Computed values

crystal, symmetry, case, theory, remark, result
Ca3Li2Zn2P4, P-3m1, -, HSE06 hybrid DFT, without LO-TO splitting, highest zone-center phonon 505 cm⁻¹
trigonal MgCd3Hg2Te6, P3m1, uniaxial strain ∥ [1-100]: +3.6%, DFT (PBEsol), -, "energy relative to the unstrained cell 5.252 meV/atom; uniaxial stress, positive in tension 1.384 GPa"
trigonal ErSc3In2N6, P3m1, -, PBEsol+SOC, -, magnetic moment 0.24 μB per atom
trigonal Ga6N2P3As, P3m1, (0001)-plane biaxial strain: +1%, DFT (PBEsol), without LO-TO splitting, highest zone-center phonon 598 cm⁻¹